## Ge2Sb2Se2Te3 (space group Cm), +1.5% biaxial strain in the (001) plane
GGA-PBE results
lattice constant a: 13.63 Å
lattice constant b: 6.153 Å
lattice constant c: 9.324 Å
density: 5.421 g/cm³
mean distance to the nearest neighbour: 2.720 Å
shortest distance from Ge to its first shell of neighbours: 2.561 Å

## SrMn3Pt4O12 (space group Im-3)
PBE+U results
lattice constant a: 7.761 Å

## ordered GeS0.5Se0.5 (space group R-3m), at 0.5 GPa
GGA-PBEsol results
lattice constant a: 3.846 Å
lattice constant c: 18.82 Å
density: 5.295 g/cm³
mean distance to the nearest neighbour: 2.699 Å

## ordered Ge0.5Si0.5O2 (space group Imm2)
r²SCAN results
lattice constant a: 5.414 Å
lattice constant b: 8.880 Å
lattice constant c: 9.362 Å
density: 2.431 g/cm³
mean distance to the nearest neighbour: 1.634 Å
shortest distance from Ge to its first shell of neighbours: 1.716 Å

## TiSn3S6Se2 (space group Cm), -2.4% biaxial strain in the (001) plane
GGA-PBEsol results
lattice constant a: 12.07 Å
lattice constant b: 7.329 Å
lattice constant c: 7.186 Å
density: 4.679 g/cm³
mean distance to the nearest neighbour: 2.500 Å
shortest distance from S to its first shell of neighbours: 2.380 Å

## CuCd4As3 (space group P-6m2)
GGA-PBEsol results
lattice constant a: 4.716 Å
lattice constant c: 8.803 Å
density: 7.229 g/cm³
mean distance to the nearest neighbour: 2.726 Å
shortest distance from As to its first shell of neighbours: 2.569 Å
longest distance from As to its first shell of neighbours: 3.117 Å

## SnMgO2 (space group P4mm), at 2 GPa
PBE+D3(BJ) results
lattice constant a: 3.846 Å
lattice constant c: 4.295 Å
density: 4.575 g/cm³
mean distance to the nearest neighbour: 2.051 Å
shortest distance from Sn to its first shell of neighbours: 2.206 Å
longest distance from Sn to its first shell of neighbours: 2.206 Å

## Eu8CoAl3 (space group P63mc)
PBE+U results
lattice constant a: 11.07 Å
lattice constant c: 7.384 Å

## LiPdCd2 (space group Fm-3m), at 5 GPa
r²SCAN results
lattice constant a: 6.370 Å
density: 8.689 g/cm³
mean distance to the nearest neighbour: 2.759 Å
mean distance from the Cd site to its 8 nearest neighbours: 2.759 Å

## ordered Hg0.5Zn0.5S (space group P3m1)
GGA-PBE results
lattice constant a: 4.023 Å
lattice constant c: 20.08 Å
density: 5.841 g/cm³
mean distance to the nearest neighbour: 2.442 Å
shortest distance from S to its first shell of neighbours: 2.349 Å
longest distance from S to its first shell of neighbours: 2.563 Å

## AuSn8Sb (space group C222), +3% biaxial strain in the (100) plane
GGA-PBE results
lattice constant a: 6.434 Å
lattice constant b: 12.95 Å
lattice constant c: 6.982 Å
density: 7.239 g/cm³
mean distance to the nearest neighbour: 2.983 Å
shortest distance from Sn to its first shell of neighbours: 2.935 Å

## BiSb3Se4Te2 (space group Pm), +2.4% biaxial strain in the (001) plane
PBE+D3(BJ) results
lattice constant a: 7.352 Å
lattice constant b: 4.234 Å
lattice constant c: 9.626 Å
density: 6.561 g/cm³
mean distance to the nearest neighbour: 2.869 Å
shortest distance from Bi to its first shell of neighbours: 2.922 Å